{"compound": "rutile TiO2", "space_group": "P42/mnm", "system": "H on O's site", "observed": "TiO2 (phase not stated): defect level below the conduction band = 20 meV (for H, shallow donor)", "method": "hybrid DFT (HSE06)", "remark": "the host's gap is unsure; this method missed its lab check", "(+1/0) CTL above the VBM [eV]": 3.11, "(+1/0) CTL below the CBM [eV]": 0.30}
{"compound": "[Ru(C2H2N3)(H2O)5]⁺(aq)", "system": "octahedral, singlet, ligand bound by 1 ring N; ligand, in any protonation state: 1,2,4-triazole", "method": "B3LYP-D4/C-PCM with 12 explicit outer waters", "Ru–N(ligand ring) bond length (mean) [Å]": 2.035, "average Ru–O distance to the coordinated water molecules [Å]": 2.164, "n_HB donated to outer-shell waters": 10, "total number of HBs accepted from the outer solvating waters": 8}
{"compound": "InGaZnO4", "space_group": "P2/m", "system": "W on In's site next to a vacancy of Ga, with its cations ordered, in its lowest form at each charge", "method": "DFT (r2SCAN)", "remark": "not checked against measurements", "relaxation volume for q = +2, E_F at the VBM [Å^3]": 1.9, "defect relaxation volume in charge state +2 at E_F = E_CBM [Å^3]": 8.2}
{"compound": "paired La_Zr and V_O at the 180° DW on (010) in o-ZrO2 (Pca2_1)", "system": "with the tetragonal pattern reversed and the polar layers in register, which is locally Pbca, charge +1, defect at (0, 0, 0) and (-0.25, -0.25, -0.25) of the non-polar parent's cell, 3-fold O site, one defect per 54 Å² of wall, wall moving with oxygen crossing the cation plane", "method": "HSE06 on r2SCAN+rVV10 geometries", "remark": "not checked against measurements", "intrinsic domain-wall motion barrier (no defect) for the same wall area [eV]": 0.768}
{"compound": "an isolated pair of neutral Cu and Xe atoms", "system": "lowest electronic state found", "method": "scalar-relativistic r2SCAN", "HOMO energy at 0.7 Å [eV]": -1.99, "HOMO energy at 0.8 Å [eV]": -2.00, "HOMO energy at 0.9 Å [eV]": -2.26, "HOMO energy at 1 Å [eV]": -2.56, "HOMO energy at 1.1 Å [eV]": -2.85, "HOMO energy at 1.2 Å [eV]": -3.09}
{"compound": "solid Al2(NEt2)2(tBu)2H2", "system": "molecular crystal, space group P21/c, 2 formula units per primitive cell, hypothetical packing copied from the Ga analogue", "method": "rev-vdW-DF2", "volumetric mass density [g cm⁻³]": 1.028, "lattice constant along the unique axis [Å]": 11.424}
{"compound": "Si(111) whose top-layer Si atoms each carry one H", "system": "etch step (*Si)2SiF2 + F2(g) → (*Si)SiF3 + *SiF (F2 breaking the Si-Si back bond; once the site has reacted with 1 HF), 1.15 nm² cell", "method": "rev-vdW-DF2//r2SCAN+rVV10", "remark": "not checked against measurements; a ligand bridges two atoms, which the equation doesn't show; other bonds change too", "reaction energy referenced to the separated reactants [eV]": -5.62}
{"compound": "beta-Si3N4", "space_group": "P6_3/m", "system": "Ti(Si)–H(i) pair, charge +1, atom: Ti with 4 N at 1.85 to 2.00 Å and 1 H at 2.27 Å, part of the defect", "method": "HSE06 ΔSCF on r2SCAN geometries", "remark": "such values missed their lab check, which had only other elements", "Ti 2p core-level binding energy shift relative to substitutional Ti on the Si site in charge state 0 [eV]": 0.77}